Computed values

* AlCo₂Ge (No. 225): r2SCAN elastic Debye temperature 517.0 K
* BC₃Ga₄V₈ (No. 160), (0001)-plane biaxial strain: +0.8%: r2SCAN density of states within about 0.4 eV of the Fermi level 0.530 states/eV per atom, energy relative to the unstrained cell 1.642 meV/atom, mean in-plane stress, positive in tension 2.685 GPa
* Fe₂Ni₃Pd₃ (No. 47), (001)-plane biaxial strain: -3%: HISS density of states within about 0.2 eV of the Fermi level 0.242 states/eV per atom, spin polarisation near the Fermi level -25.83 %, largest spin moment on one atom 3.527 μB
* Nb3VAu2 (P-1): r2SCAN+rVV10 volume 16.7 Å³/atom
* Ca₂HfIr₄Nb₃ (No. 21), under 6 GPa pressure: r2SCAN density of states within about 0.2 eV of the Fermi level 0.343 states/eV per atom
* AuPb₂Pt (No. 164): LDA (remark: doubtful: it includes the strain energy of another functional's geometry) energy of formation -0.12 eV/atom
* Cd₆SSe₄Te (No. 156): PBEsol density of states within about 0.4 eV of the Fermi level 0.209 states/eV per atom
* Ag₆CaGe₂ (No. 123), (001)-plane biaxial strain: -1%: HSE06 density of states within about 0.2 eV of the Fermi level 0.238 states/eV per atom, energy relative to the unstrained cell 1.069 meV/atom, mean in-plane stress, positive in tension -0.891 GPa
* TlLiHgTe2 (I-4m2): PET-MAD-S 1.6 (machine-learned potential) volume 30.3 Å³/atom
* SrHfS3 (I4/mcm): PBEsol lowest optical phonon at the zone centre (negative if imaginary) -54.48 cm⁻¹
* S₄Sn₃Te₂ (No. 156), (0001)-plane biaxial strain: +1%: r2SCAN+D3(BJ) density of states within about 0.2 eV of the Fermi level 0.207 states/eV per atom, energy relative to the unstrained cell 1.615 meV/atom, mean in-plane stress, positive in tension 1.090 GPa
* Ag₂CdSe₂SnTe₂ (No. 39): r2SCAN volume 31.1 Å³/atom